Calculated properties

Ba₄Bi₂Se (I4̄2d); r²SCAN; incompressibility: 26 GPa
In2TiO5 (Pnma); HSE06; calculated Eg: 3.74 eV
BaPdSe (Cmcm); r²SCAN; net spin moment: 0.00 μB per atom
AcNb₃O₉ (Pna2₁); r²SCAN; formation energy: -3.15 eV per atom
GdYGa₁₈B₄N₂₄ (P1); r²SCAN; density: 6.05 g/cc; ΔE vs. competing phases: 225 meV/atom; cohesive energy: 4.80 eV per atom
Nb2N3 (Ia-3); r²SCAN; V/N: 11.7 Å³/atom
Sr₄MgV₃O₁₃ (P2₁/m); r2SCAN+U; formation energy: -2.88 eV per atom
LaTiN₂ (P4/nmm); r²SCAN; mean specific surface energy of the Wulff polyhedron: 1.30 J m⁻²; relative area of the most exposed facet family in the Wulff construction: 29 %; flatness of the Wulff construction: 1.12; crystal elongation from the Wulff construction: 1; sphericity Ψ of the equilibrium particle shape: 0.96; formation energy E_f of 5 nm NPs: -1.534 eV per atom
Ge₂O₃ (R3̄); r²SCAN; density: 4.62 g/cc; ΔE vs. competing phases: 80 meV/atom; cohesive energy: 4.81 eV per atom
ordered CdTe₀.₅S₀.₅ (P3m1); r2SCAN+rVV10; V/N: 29.6 Å³/atom
Zn2(NH3)Se2 (Pmn21); r2SCAN+rVV10; net spin moment: 0.00 μB per atom
Pd2GaO6 (P42/mnm), neutral O vacancy; r²SCAN; net moment change per monovacancy (ΔM_vac): 0.14 μ_B